Relaxed structures from a DFT study of S on C's site next to interstitial F in SiC (P63mc); 4H polytype, on the C site with 4 Si at 1.88 to 1.90 Å

They can include metastable forms, forms that only their symmetry keeps from distorting, and reference structures, such as a clean host or a free molecule. Many lattices were held, and may come from another functional. Learned potentials proposed many of the starting structures, and made any amorphous part.

A supercell with the defect (79 C, 1 F, 1 S and 80 Si atoms, charge +1), relaxed in r2SCAN:
161
Lattice="-6.1558 10.6622 0 7.6948 -2.6655 -10.0772 -12.3116 -5.3311 0" pbc="T T T"
Si -4.615 -2.677 -10.075
Si 1.546 -2.663 -10.075
Si -7.705 2.671 -10.075
Si -1.519 2.677 -10.058
Si -3.062 5.401 -10.05
Si -2.837 -0.133 -9.977
Si 0.069 -0.02 -10.047
Si -4.612 2.939 -9.977
Si -6.44 -0.164 -9.942
C -6.154 -5.327 -8.197
C -3.074 -5.328 -8.197
C -7.708 -2.67 -8.191
C -4.616 -2.663 -8.199
C -1.534 -2.665 -8.189
C 1.54 -2.663 -8.185
C 4.616 -2.661 -8.199
C -9.246 -0.008 -8.191
C -3.063 -0.01 -8.152
C 0.018 -0.008 -8.164
C 3.077 -0.002 -8.192
C -10.772 2.665 -8.197
C -7.694 2.666 -8.199
C -4.62 2.685 -8.152
C -1.534 2.669 -8.177
C 1.536 2.663 -8.186
C -6.154 5.336 -8.189
C -0.006 5.329 -8.196
C -3.077 5.35 -8.167
C -6.194 -0.022 -8.128
Si -4.615 -6.218 -7.569
Si -3.075 -3.554 -7.561
Si 0.003 -3.551 -7.551
Si -6.16 -3.549 -7.573
Si 4.615 -0.888 -7.573
Si -9.234 1.772 -7.573
Si 3.07 1.768 -7.554
Si -7.694 4.445 -7.561
Si 1.525 4.44 -7.555
Si -3.078 7.121 -7.551
Si -0.006 7.106 -7.576
Si -7.737 -0.911 -7.511
Si -4.621 -0.906 -7.541
Si -1.51 -0.902 -7.52
Si 1.55 -0.894 -7.541
Si -6.175 1.783 -7.541
Si -3.063 1.787 -7.543
Si 0.006 1.774 -7.545
Si -4.616 4.477 -7.522
Si -1.54 4.451 -7.549
C -7.704 -6.221 -5.688
C -9.237 -3.557 -5.659
C -6.157 -3.529 -5.693
C -3.079 -3.545 -5.676
C -10.778 -0.888 -5.66
C -4.617 -0.885 -5.66
C 1.54 -0.891 -5.651
C -12.321 1.77 -5.69
C -9.215 1.765 -5.694
C -6.155 1.777 -5.661
C -3.078 1.778 -5.66
C -0.001 1.777 -5.655
C -10.772 4.444 -5.68
C -7.689 4.439 -5.676
C -1.543 4.443 -5.658
C -6.159 7.108 -5.659
C -3.088 7.109 -5.664
C -7.707 -0.894 -5.642
C -1.535 -0.889 -5.645
C -4.618 4.448 -5.646
Si -6.171 -5.303 -5.108
Si -10.758 2.639 -5.109
Si -9.222 5.339 -5.057
Si -1.549 7.993 -5.077
Si -7.697 -2.668 -5.036
Si -4.616 -2.663 -5.039
Si -1.541 -2.668 -5.032
Si -9.238 0 -5.036
Si -6.158 0 -5.033
Si -3.077 0.001 -5.032
Si 0.005 0.002 -5.029
Si 3.077 -0.004 -5.039
Si -7.694 2.667 -5.039
Si -4.617 2.666 -5.033
Si -1.538 2.667 -5.035
Si 1.538 2.666 -5.035
Si -6.16 5.332 -5.032
Si -3.077 5.335 -5.034
Si -0.005 5.331 -5.042
Si -4.621 7.996 -5.034
C -10.75 2.58 -3.258
C -12.374 5.394 -3.257
C -4.617 -2.662 -3.155
C -9.226 -0.006 -3.15
C -13.855 2.663 -3.18
C -7.691 2.663 -3.155
C -4.615 2.664 -3.151
C -9.179 5.362 -3.198
C -9.245 -5.333 -3.143
C -10.773 -2.665 -3.148
C -7.697 -2.656 -3.15
C -12.319 -0.009 -3.145
C -6.155 0.001 -3.15
C -3.078 0.002 -3.149
C -0.001 0.003 -3.145
C -1.54 2.663 -3.15
C -6.147 5.329 -3.148
C -3.077 5.331 -3.148
C -7.691 8.005 -3.148
C -4.619 7.993 -3.147
Si -12.271 3.577 -2.794
Si -7.71 -4.427 -2.551
Si -10.767 0.866 -2.553
Si -10.779 -4.441 -2.519
Si -12.315 -1.784 -2.522
Si -9.232 -1.776 -2.526
Si -6.148 -1.776 -2.522
Si -3.081 -1.776 -2.523
Si -13.854 0.886 -2.533
Si -7.689 0.893 -2.522
Si -4.616 0.888 -2.521
Si -1.54 0.888 -2.52
Si -15.395 3.549 -2.533
Si -3.078 3.549 -2.523
Si -9.241 3.562 -2.532
Si -6.156 3.551 -2.523
Si -10.77 6.208 -2.532
Si -7.681 6.227 -2.534
Si -4.618 6.215 -2.522
Si -6.159 8.889 -2.522
F -10.835 4.406 -1.839
C -10.772 -4.443 -0.626
C -12.308 -1.776 -0.628
C -9.236 -1.779 -0.63
C -6.156 -1.765 -0.622
C -13.88 0.847 -0.623
C -10.756 0.863 -0.636
C -7.682 0.883 -0.622
C -4.615 0.887 -0.627
C -1.533 0.896 -0.628
C -15.441 3.548 -0.623
S -12.415 3.493 -0.554
C -9.135 3.524 -0.584
C -3.077 3.535 -0.629
C -6.131 3.552 -0.624
C -13.865 6.245 -0.635
C -7.691 6.222 -0.63
C -4.625 6.214 -0.626
C -10.749 6.32 -0.585
C -9.225 8.908 -0.627
C -6.176 8.889 -0.628
Si -13.845 -2.667 -0.004
Si -10.773 -2.666 -0.003
Si -7.702 -2.633 0
Si -9.208 -0.022 -0.001
Si -3.071 0.013 -0.006
Si -0.004 0.002 -0.004
Si -4.61 2.655 -0.002
Si -6.161 5.326 0.001
Si -3.113 5.286 0
Si -7.706 7.997 -0.005
Si -4.674 7.986 0
